Simulation summary

GeSi4 (C2/m), Ga substituting for Ge, 1 in 6 by revTPSS (remark: doubtful: it includes the strain energy of another functional's geometry) -> substitution energy 0.51 eV
orthorhombic Hg2Mg2SeS3 (Fmm2), Br_{S} defect (site 1 of 2), 1 in 12 by r2SCAN -> substitution energy 0.46 eV
trigonal Al3CuPt (P-3m1), Zn_{Al} defect (next to 6 Al, 1 Cu and 4 Pt), 1 in 18 by PET-OMat-S (machine-learned potential) -> substitution energy 0.47 eV
orthorhombic CFTS (Fmm2), Ge_{Sn} defect, 1 in 4 by PBE -> substitution energy 0.10 eV
Ga4Al4P5As3 (Cm), Sn substituting for P (site 2 of 5), 1 in 10 by PBEsol -> substitution energy 2.29 eV
orthorhombic Ni5CoFe2 (Pmmm), Al_{Fe} defect, 1 in 8 by r2SCAN (remark: doubtful: it includes the strain energy of another functional's geometry) -> substitution energy -0.88 eV
orthorhombic Nb5TaN6 (Pmm2), O_{N} defect (site 4 of 4), 1 in 12 by PBE (remark: doubtful: it includes the strain energy of another functional's geometry) -> substitution energy -0.67 eV
triclinic HgZn3Cd8S2Se10 (P1), Sb_{Se} defect (site 4 of 10), 1 in 10 by RPBE (remark: doubtful: it includes the strain energy of another functional's geometry) -> substitution energy 2.03 eV